| crystal | symmetry | functional | softest optical mode frequency at q = 0 (negative if unstable) [cm⁻¹] |
|---|---|---|---|
| intermetallic Cr$_{5}$Ir | #123 | SevenNet-l3i5 (machine-learned potential) | 60.51 |
| CaIn2Ge2 | P-3m1 | GGA-PBEsol | 57.29 |
| intermetallic AuCu$_{2}$Zn | #47 | GGA-PBEsol | 93.14 |
| Zr6AuAg | I4/mmm | GGA-PBEsol | 68.94 |